We ran DFT-r2SCAN on MnP-type VS (-1% biaxial strain in the (001) plane) and found that its electronic density of states near the Fermi level (within about 0.2 eV) is 0.841 states/eV per atom, its E_strain is 2.308 meV atom⁻¹ and its mean biaxial stress (tension positive) is -2.865 GPa.

When InNbTaC [P-6m2] is calculated with MS0, the electronic density of states near the Fermi level (within about 0.2 eV) is 0.394 states/eV per atom.

When RbBC [P63/mmc] is calculated with DFT-PBEsol, the electronic density of states near the Fermi level (within about 0.2 eV) is 0.077 states/eV per atom, the GH is 96.53 GPa, the Hill-averaged Young's modulus is 229.3 GPa, the elastic constant C11 is 379.0 GPa, the elastic constant C12 is 74.76 GPa and the elastic constant C13 is -0.85 GPa.

When Al2Cu2NiIrW2 [P-4m2] (on the lattice of Ti2IrNiCu2Al2) is calculated with DFT-r2SCAN, the electronic density of states near the Fermi level (within about 0.2 eV) is 0.761 states/eV per atom.

We ran DFT-r2SCAN on Ir3Si [I4/mcm] and found that its electronic density of states near the Fermi level (within about 0.2 eV) is 0.533 states/eV per atom, its GH is 108.4 GPa, its Hill-averaged Young's modulus is 292.7 GPa, its elastic constant C11 is 485.0 GPa, its elastic constant C12 is 230.4 GPa and its elastic constant C13 is 240.7 GPa.

We ran DFT-PBEsol on MgSr3N [Pm-3m] and found that its electronic density of states near the Fermi level (within about 0.2 eV) is 0.761 states/eV per atom, its GH is 23.49 GPa, its Hill-averaged Young's modulus is 57.76 GPa, its elastic constant C11 is 65.55 GPa, its elastic constant C12 is 20.61 GPa and its elastic constant C44 is 24.20 GPa.

We ran mBEEF on PdLaMgSi2 [I-4m2] and found that its electronic density of states near the Fermi level (within about 0.2 eV) is 0.250 states/eV per atom.

When HfTaSi [Fmmm] is calculated with DFT (LDA), the electronic density of states near the Fermi level (within about 0.2 eV) is 0.531 states/eV per atom and the energy relative to the P4/nmm phase is -2.28 meV atom⁻¹.